Calculated properties

Al atom dissolved interstitially in amorphous Al₂SiO₅, in charge state +1, E_F = (E_VBM + E_CBM)/2, averaged over the most favourable site per cell; PBEsol on r2SCAN geometries (remark: not checked against measurements; a learned potential made the glass); solution energy referenced to bulk Al: -0.68 eV
polar orthorhombic (Pca21) Hf0.25Zr0.75O2 with Si on 3.12% of the cation sites, stress-free, one quasi-random Zr24Hf7SiO64 cell, single domain, axis 1 the long one and 3 along the polarization as counted from fluorite; hybrid DFT (HSE06) (remark: not checked against measurements); C11: 306 GPa; C22: 388 GPa; C33: 391 GPa; C23: 129 GPa; C13: 87 GPa; C12: 116 GPa
surface reaction CCCH₂CH₂C(O)O_ads → CCCH₂CH₂CO_ads + O_ads on single-crystal Ir(100); harmonic transition-state theory on r2SCAN+rVV10//rev-vdW-DF2 (remark: the same calculation in rev-vdW-DF2 missed its lab check on barriers); log10(k_1/s⁻¹), forward step, T = 200 °C: 9.1; log10(k_1/s⁻¹), forward step, T = 300 °C: 9.6; log10(k_1/s⁻¹), forward step, T = 400 °C: 10.0; log10 of the backward rate constant in site⁻¹ s⁻¹ at 300 °C and unit coverages: 7.0
non-crystalline In–Ga–Zn oxide with [In]:[Ga]:[Zn] = 2:3:1, O atom (neighbours Zn at 1.98 Å (which has 4 O), In at 2.08 Å (4 O), Ga at 2.20 Å (4 O), In at 2.39 Å (6 O); 1.7 Å from the defect) at an O vacancy with one H 4.0 Å away (charge 0; as H on metal; the missing O was bonded to 2 In and 2 Ga; the metals nearest to the vacant site are In at 1.7 Å, Zn at 1.8 Å, Ga at 2.2 Å, Ga at 3.2 Å and Ga at 3.6 Å); LAK on r2SCAN geometries (remark: not checked against measurements; a learned potential made the glass; it may ionize in a larger cell; this form is never the stable one in HSE06); ¹⁷O a_iso: -55.4 MHz; ¹⁷O hyperfine coupling A_xx (smallest-magnitude principal value): -38.6 MHz; intermediate-magnitude ¹⁷O A-tensor principal component: -39.0 MHz; principal ¹⁷O hyperfine coupling constant of largest magnitude: -88.7 MHz